Calculated properties

r2SCAN run on intermetallic Nb₂Ni₉Cu (space group P4/mmm, tetragonal) finished: magnetization = 0.035 T, Fermi-level spin polarization = -58 %